Task: estimate the r2SCAN result for tetragonal Cs1 Li1 Te1 (No. 129).
Answer: calculated minimum direct energy gap 2.716 eV

Q: What does HSE12 give for cubic lead(II) titanate (No. 221)?
A: The calculated minimum direct energy gap is 3.101 eV.